DFT results

When monoclinic TiPaLiO<sub>5</sub> (C2/c, no. 15) is calculated with r2SCAN shifted to the HSE06 gap with spin–orbit coupling, the long-wavelength limit of the optical refractive index n<sub>∞</sub> is 1.93, the high-frequency dielectric constant is 3.72, the index of refraction at 589 nm is 1.97, the static electronic birefringence is 0.083, the birefringence at 589 nm is 0.090 and the constringence is 33.
When CoAuZn6 (P4/mmm) is calculated with DFT-r2SCAN, the V/N is 13.8 A^3/atom.
When orthorhombic GaAg (Pmmn, no. 59) is calculated with DFT-r2SCAN, the V<sub>zz</sub>(Ag) is -1.01 ×10²¹ V/m², the η of the EFG at Ag is 0.97, the V<sub>zz</sub>(Ga) is -4.63 ×10²¹ V/m², the η of the EFG at Ga is 0.38, the absolute value of eQV_zz/h at the gallium nucleus is 19.1 MHz and the highest-frequency Ga NQR line is 9.81 MHz.
When monoclinic CoTa<sub>2</sub>As (P2<sub>1</sub>/m, no. 11) is calculated with DFT-r2SCAN, the Curie temperature (Tc) is 93 K, the T<sub>ord</sub> (mean field) is 133 K, the asymptotic Curie temperature is 133 K and the magnon energy bandwidth is 182 meV.